formula  system  method  remark  electron affinity χ [eV]
ordered InSe0.5S0.5  two-dimensional crystal  PBEsol  doubtful  4.5
AsSbSTe2  two-dimensional crystal, in-plane εxx = εyy = +1%  PBE  -  4.3
WSSe  two-dimensional crystal, in-plane εxx = εyy = +1%  r2SCAN  doubtful  4.4
GeTe  two-dimensional crystal, in-plane εxx = εyy = +1%  HSE03  -  3.3